Crystal; Symmetry; Method; Result; experiment
RbBaBO3; C2/m, no. 12; r2SCAN; "volumetric mass density 4.72 g/cm3; ΔE vs. competing phases 25 meV per atom; cohesion energy 5.54 eV/atom"; -
U2TaC3; P63/mmc; r2SCAN; "volumetric mass density 14.35 g/cm3; ΔE vs. competing phases 27 meV per atom; cohesion energy 7.41 eV/atom; DOS(EF) 0.75 per eV per atom"; -
Ba2NiUO6; Fm-3m; r2SCAN+U; "volumetric mass density 7.61 g/cm3; ΔE vs. competing phases -7 meV per atom"; -
tetragonal BiOCl; P4/nmm, no. 129; r2SCAN+rVV10; "volumetric mass density 7.76 g/cm3; ΔE vs. competing phases -121 meV per atom; cohesion energy 3.74 eV/atom"; density 7.72 g/cm³ (bismoclite)